ordered Sn₀.₅Si₁.₅GeC (space group Pmm2) was studied in SOGGA, where its E_f equals 0.3 eV/atom.
NbMo (space group Cmmm) was studied in r²SCAN-L, where its E_f equals -0.1 eV/atom.